First-principles data

Formula & Symmetry & Method & Result \\
\hline
tetragonal Ni8Rh & I4/mmm & DFT-r2SCAN & second-order elastic constant C11 392 GPa; second-order elastic constant C12 100 GPa; second-order elastic constant C13 176 GPa; second-order elastic constant C33 313 GPa; second-order elastic constant C44 147 GPa; second-order elastic constant C66 69.0 GPa \\
tetragonal Li2LaPuO2Se2 & P4mm & DFT-r2SCAN & net magnetization 0.39 T \\
monoclinic Na2MgThS4 & P2/m & DFT-r2SCAN & hole mass along an axis tilted 17° from [101] 0.77 m_e; hole mass along an axis tilted 14° from [10−1] 2.1 m_e; hole effective mass along the b axis 7.1 m_e \\
Mg5Cu6Al & Immm & DFT-r2SCAN & formation enthalpy -0.11 eV per atom \\